Simulation summary

r²SCAN with HSE06 band edges run on rutile germania (#136), S at the O position (S(O)), under the most favourable growth conditions for the dopant, Δμ_S = -0.6 eV and Δμ_O = -2.73 eV relative to the elemental phases (remark: not checked against measurements) finished: energy of formation for net charge +2 with the electron chemical potential at the VBM = 1.50 eV, energy of formation for net charge +1 with the electron chemical potential at the VBM = 2.14 eV, energy of formation for net charge 0 with the electron chemical potential at the VBM = 3.62 eV, ΔHf (EF = E_VBM + Eg/2) = 3.62 eV
r²SCAN with HSE06 band edges + a polaron self-interaction correction run on HfZrO4 (Cmmm), Ge on Zr's site, in the growth that favours it most, with chemical potentials relative to the elements of -3.38 eV for Ge and -9.04 eV for Zr (remark: the host itself is unstable; the chemical potentials are unsure; not checked against measurements) finished: energy of formation for net charge +1 with the electron chemical potential at the VBM = 0.08 eV
r²SCAN with HSE06 band edges + a hydrogenic model with r²SCAN's band mass run on beta-Ga2O3 (C2/m), Si on Ga's site, on the 4i site with 4 O neighbours at a mean 1.85 Å, in the growth that favours it most, with chemical potentials relative to the elements of -2.33 eV for Si and -0.17 eV for Ga (remark: not checked against measurements) finished: energy of formation for net charge 0 with the electron chemical potential at the VBM = 0.95 eV
r²SCAN with HSE06 band edges run on β-silicon nitride (#176), H at the N position (H(N)), 2c site, 3 Si neighbors, mean distance 1.73 Å, chemical potentials giving the lowest formation energy: Δμ(H) = -0.71 eV, Δμ(N) = -2.23 eV (elemental references) (remark: an unsure finite-size correction; not checked against measurements) finished: energy of formation for net charge -3 with the electron chemical potential at the VBM = 18.68 eV, energy of formation for net charge -4 with the electron chemical potential at the VBM = 24.89 eV
r²SCAN with HSE06 band edges run on 4H-SiC (P63mc), Sb on C's site, on the 2b site with 4 Si neighbours at a mean 1.88 Å, in the growth that favours it most, with chemical potentials relative to the elements of 0 eV for Sb and -0.59 eV for C (remark: not converged with the cell's size; not checked against measurements) finished: energy of formation for net charge +1 with the electron chemical potential at the VBM = 4.89 eV, energy of formation for net charge 0 with the electron chemical potential at the VBM = 7.92 eV, ΔHf (EF = E_VBM + Eg/2) = 6.46 eV
r²SCAN with HSE06 band edges run on cubic boron arsenide (#216), interstitial Cl atom (Cl(i)), optimal growth conditions for doping, Cl at -1.41 eV on a chemical-potential scale where the pure element is 0 (remark: a lower state may be missing; not converged with the cell's size; not checked against measurements) finished: energy of formation for net charge -1 with the electron chemical potential at the VBM = 9.25 eV
r²SCAN with HSE06 band edges run on InAl7N8 (Cm), interstitial Mg, an ordered alloy, with chemical potentials relative to the elements of -1.4 eV for Mg (remark: a lower state may be missing; not checked against measurements) finished: energy of formation for net charge +2 with the electron chemical potential at the VBM = -0.66 eV, ΔHf (EF = E_VBM + Eg/2) = 3.87 eV
r²SCAN with HSE06 band edges run on zinc-blende GaP (F-43m), Si on Ga's site, in the growth that favours it most, with chemical potentials relative to the elements of -0.25 eV for Si and -0.94 eV for Ga (remark: not checked against measurements) finished: energy of formation for net charge +1 with the electron chemical potential at the VBM = -0.82 eV, energy of formation for net charge -1 with the electron chemical potential at the VBM = 3.67 eV, ΔHf (EF = E_VBM + Eg/2) = 0.31 eV
r²SCAN with HSE06 band edges + a hydrogenic model with r²SCAN's band mass run on gallium(III) arsenide, interstitial Al atom (Al(i)), optimal growth conditions for doping, Al at -0.34 eV on a chemical-potential scale where the pure element is 0 (remark: a lower state may be missing; not checked against measurements) finished: energy of formation for net charge 0 with the electron chemical potential at the VBM = 3.30 eV
r²SCAN+rVV10 with HSE06 band edges run on 2H-tungsten disulphide (#194), Zr at the W position (Zr(W)), under the most favourable growth conditions for the dopant, Δμ_Zr = -2.75 eV and Δμ_W = -0.09 eV relative to the elemental phases (remark: the defect may not keep this charge in a larger cell; not checked against measurements) finished: energy of formation for net charge +1 with the electron chemical potential at the VBM = 2.31 eV
r²SCAN with HSE06 band edges run on tetragonal BTO, P at the O position (P(O)), Wyckoff 1b site with 2 Ti neighbours, mean distance 2.05 Å, under the most favourable growth conditions, Δμ_P = -0.37 eV and Δμ_O = -4.17 eV relative to the elemental phases (remark: the perfect host is probably unstable at 0 K; an unsure finite-size correction; not checked against measurements) finished: energy of formation for net charge +5 with the electron chemical potential at the VBM = -8.70 eV
r²SCAN with HSE06 band edges run on rhombohedral aluminium fluoride, Ni at the Al position (Ni(Al)), under the most favourable growth conditions for the dopant, Δμ_Ni = -4.69 eV and Δμ_Al = -12.23 eV relative to the elemental phases (remark: not checked against measurements) finished: energy of formation for net charge +1 with the electron chemical potential at the VBM = -1.34 eV, energy of formation for net charge 0 with the electron chemical potential at the VBM = 0.69 eV, energy of formation for net charge -1 with the electron chemical potential at the VBM = 4.56 eV
r²SCAN with HSE06 band edges run on monoclinic zirconium dioxide, interstitial Ni atom (Ni(i)), optimal growth conditions for doping, Ni at 0 eV on a chemical-potential scale where the pure element is 0 (remark: a lower state may be missing; an unsure finite-size correction; not checked against measurements) finished: energy of formation for net charge +4 with the electron chemical potential at the VBM = -4.06 eV
r²SCAN with HSE06 band edges + a hydrogenic model with r²SCAN's band mass run on indium(III) nitride, interstitial Ti atom (Ti(i)), with the chemical potential of titanium at -3.77 eV with respect to the elemental reference phase (remark: an unsure finite-size correction; a lower state may be missing; not checked against measurements) finished: energy of formation for net charge +3 with the electron chemical potential at the VBM = 0.55 eV, energy of formation for net charge +2 with the electron chemical potential at the VBM = 1.18 eV, energy of formation for net charge +1 with the electron chemical potential at the VBM = 1.84 eV, energy of formation for net charge 0 with the electron chemical potential at the VBM = 2.51 eV
r²SCAN with HSE06 band edges run on zinc orthostannate (#91), C at the Zn position (C(Zn)), site 4a, first shell 6 × O at 2.13 Å on average, in the dopant's best-case growth limit, with C at 0 eV and Zn at -0.99 eV versus their elemental reference phases (remark: a lower state may be missing; not checked against measurements) finished: energy of formation for net charge +2 with the electron chemical potential at the VBM = -2.16 eV, ΔHf (EF = E_VBM + Eg/2) = 1.11 eV
HSE run on monoclinic hafnia (#14), Re at the Hf position (Re(Hf)), chemical potentials referenced to the elemental phases (remark: a hybrid suits this metal reservoir poorly; not checked against measurements) finished: energy of formation for net charge -1 with the electron chemical potential at the VBM = 12.40 eV, energy of formation for net charge -3 with the electron chemical potential at the VBM = 22.57 eV
r²SCAN with HSE06 band edges run on wurtzite ZnO (P63mc), interstitial Ru, in the growth that favours it most, with chemical potentials relative to the elements of 0 eV for Ru (remark: a lower state may be missing; the defect may not keep this charge in a larger cell; an unsure finite-size correction; not checked against measurements) finished: energy of formation for net charge +5 with the electron chemical potential at the VBM = 0.41 eV
r²SCAN+rVV10 with HSE06 band edges run on molybdenite (molybdenum disulphide) (#194), Cu at the Mo position (Cu(Mo)), under the most favourable growth conditions for the dopant, Δμ_Cu = -0.49 eV and Δμ_Mo = -2.83 eV relative to the elemental phases (remark: an unsure finite-size correction; not checked against measurements) finished: energy of formation for net charge -4 with the electron chemical potential at the VBM = 8.95 eV
r²SCAN with HSE06 band edges run on rutile SnO2 (P42/mnm), interstitial Ni, in the growth that favours it most, with chemical potentials relative to the elements of 0 eV for Ni (remark: a lower state may be missing; an unsure finite-size correction; not checked against measurements) finished: energy of formation for net charge +3 with the electron chemical potential at the VBM = -4.25 eV
HSE run on YAG (yttrium aluminum garnet), Ga at the Y position (Ga(Y)), chemical potentials referenced to the elemental phases (remark: a hybrid suits this metal reservoir poorly; not checked against measurements) finished: energy of formation for net charge -2 with the electron chemical potential at the VBM = 16.45 eV
HSE run on magnesia, interstitial Ti atom (Ti(i)), chemical potentials referenced to the elemental phases (remark: a lower state may be missing; the guest may have taken a host atom's site; a hybrid suits this metal reservoir poorly; not checked against measurements) finished: energy of formation for net charge +4 with the electron chemical potential at the VBM = -4.97 eV
r²SCAN+rVV10 with HSE06 band edges run on arsenic selenide (#12), Cr at the As position (Cr(As)), 4i site, CN = 6 (Se), d_avg = 2.68 Å, optimal growth limit for incorporation, with μ_Cr − μ_Cr(elemental) = -1.87 eV and μ_As − μ_As(elemental) = 0 eV (remark: a lower state may be missing; not checked against measurements) finished: energy of formation for net charge +3 with the electron chemical potential at the VBM = 0.89 eV
r²SCAN+rVV10 with HSE06 band edges run on h-BN (P63/mmc), interstitial Na, in the growth that favours it most, with chemical potentials relative to the elements of 0 eV for Na (remark: a lower state may be missing; not checked against measurements) finished: energy of formation for net charge +1 with the electron chemical potential at the VBM = -1.99 eV, ΔHf (EF = E_VBM + Eg/2) = 0.77 eV
r²SCAN with HSE06 band edges run on wurtzite GaN (P63mc), interstitial P, in the growth that favours it most, with chemical potentials relative to the elements of -0.78 eV for P (remark: a lower state may be missing; an unsure finite-size correction; not checked against measurements) finished: energy of formation for net charge +4 with the electron chemical potential at the VBM = 2.03 eV, energy of formation for net charge +3 with the electron chemical potential at the VBM = 2.74 eV
HSE run on zinc-blende InP (F-43m), O on P's site, with the pure elements as reservoirs (remark: not converged with the cell's size; not checked against measurements) finished: energy of formation for net charge 0 with the electron chemical potential at the VBM = -0.22 eV
r²SCAN with HSE06 band edges run on zinc blende cadmium sulphide (#216), C at the Cd position (C(Cd)), under the most favourable growth conditions for the dopant, Δμ_C = 0 eV and Δμ_Cd = -1.61 eV relative to the elemental phases (remark: not checked against measurements) finished: energy of formation for net charge +2 with the electron chemical potential at the VBM = 2.01 eV, energy of formation for net charge +1 with the electron chemical potential at the VBM = 3.05 eV, energy of formation for net charge 0 with the electron chemical potential at the VBM = 4.70 eV, energy of formation for net charge -1 with the electron chemical potential at the VBM = 6.99 eV, energy of formation for net charge -2 with the electron chemical potential at the VBM = 9.58 eV, ΔHf (EF = E_VBM + Eg/2) = 4.10 eV
r²SCAN+rVV10 with HSE06 band edges run on indium(III) antimonide, H at the Sb position (H(Sb)), under the most favourable growth conditions for the dopant, Δμ_H = -0.71 eV and Δμ_Sb = -0.41 eV relative to the elemental phases (remark: an unsure finite-size correction; a lower state may be missing; not checked against measurements) finished: energy of formation for net charge +2 with the electron chemical potential at the VBM = 2.53 eV, ΔHf (EF = E_VBM + Eg/2) = 2.89 eV
r²SCAN+rVV10 with HSE06 band edges run on 2H-molybdenum diselenide, As at the Mo position (As(Mo)), under the most favourable growth conditions for the dopant, Δμ_As = -0.34 eV and Δμ_Mo = -2.27 eV relative to the elemental phases (remark: not checked against measurements) finished: energy of formation for net charge 0 with the electron chemical potential at the VBM = 2.88 eV, energy of formation for net charge -1 with the electron chemical potential at the VBM = 3.49 eV, ΔHf (EF = E_VBM + Eg/2) = 2.79 eV
HSE run on Si2ON2 (Cmc21), interstitial As, with the pure elements as reservoirs (remark: a lower state may be missing; not checked against measurements) finished: energy of formation for net charge -1 with the electron chemical potential at the VBM = 9.53 eV, energy of formation for net charge -3 with the electron chemical potential at the VBM = 19.20 eV
r²SCAN with HSE06 band edges run on B-niobium(V) oxide, interstitial Cu atom (Cu(i)), optimal growth conditions for doping, Cu at 0 eV on a chemical-potential scale where the pure element is 0 (remark: a lower state may be missing; not checked against measurements) finished: energy of formation for net charge +4 with the electron chemical potential at the VBM = -6.60 eV, energy of formation for net charge +3 with the electron chemical potential at the VBM = -6.07 eV, energy of formation for net charge +2 with the electron chemical potential at the VBM = -4.56 eV, energy of formation for net charge +1 with the electron chemical potential at the VBM = -2.13 eV, ΔHf (EF = E_VBM + Eg/2) = -0.50 eV
r²SCAN with HSE06 band edges run on rhombohedral yttrium oxyfluoride (#166), S at the O position (S(O)), under the most favourable growth conditions for the dopant, Δμ_S = -4.06 eV and Δμ_O = -6.29 eV relative to the elemental phases (remark: an unsure finite-size correction; not checked against measurements) finished: energy of formation for net charge +6 with the electron chemical potential at the VBM = -6.50 eV, energy of formation for net charge +5 with the electron chemical potential at the VBM = -4.45 eV, energy of formation for net charge +4 with the electron chemical potential at the VBM = -3.88 eV, energy of formation for net charge +3 with the electron chemical potential at the VBM = -2.00 eV
r²SCAN with HSE06 band edges run on alpha-aluminum oxide (#167), C at the Al position (C(Al)), under the most favourable growth conditions for the dopant, Δμ_C = 0 eV and Δμ_Al = -5.2 eV relative to the elemental phases (remark: an unsure finite-size correction; not checked against measurements) finished: energy of formation for net charge -4 with the electron chemical potential at the VBM = 27.96 eV, energy of formation for net charge -5 with the electron chemical potential at the VBM = 34.81 eV